{"compound": "rutile HfO2", "method": "DFT-PBE", "energy relative to the Pca21 phase [meV/atom]": -5.24}
{"compound": "rutile-type ZrO2", "space_group": "#136", "method": "DFT (LDA)", "remark": "doubtful: it includes the strain energy of another functional's geometry", "energy relative to the Pca21 phase [meV/atom]": 88.94}
{"compound": "ZrSe2", "space_group": "P21/c", "method": "DFT (LDA)", "energy relative to the Pca21 phase [meV/atom]": -36.52}